AuCd-type MoPt, uniaxially strained by -0.5% along [001]
functional: LAK
V/N: 16 Å³ per atom

ordered In0.8Al0.2Sb (space group I-4m2), +1.5% shear deformation between [110] and [001]
functional: DFT (r2SCAN)
lowest zone-centre optic mode frequency (negative when imaginary): 36.62 1/cm

Pd4Ni (space group I4/mmm), uniaxially strained by -2% along [110]
functional: DFT (PBEsol)
total magnetic moment per atom: 0.4 Bohr magnetons per atom

HgHfCl6 (space group R-3), +4.5% uniaxial strain along [0001], other dimensions held
functional: DFT (r2SCAN)
elastic strain energy: 7.484 meV/atom
uniaxial stress (tension positive): 2.003 GPa